HSE06 + spin-orbit coupling run on ZnCdSe (Zn fraction 0.4375)/Hg₀.₁₈₇₅Cd₀.₀₆₂₅Mg₀.₇₅Se interface (substrate: Zn₀.₃₇₅Cd₀.₆₂₅Se(001)) finished: ΔE_c (Hg₀.₁₈₇₅Cd₀.₀₆₂₅Mg₀.₇₅Se relative to Zn₀.₄₃₇₅Cd₀.₅₆₂₅Se) = 0.273 eV, ΔE_v (Zn₀.₄₃₇₅Cd₀.₅₆₂₅Se relative to Hg₀.₁₈₇₅Cd₀.₀₆₂₅Mg₀.₇₅Se) = 0.378 eV, computed band gap E_g of Zn₀.₄₃₇₅Cd₀.₅₆₂₅Se = 1.67 eV, computed band gap E_g of Hg₀.₁₈₇₅Cd₀.₀₆₂₅Mg₀.₇₅Se = 2.32 eV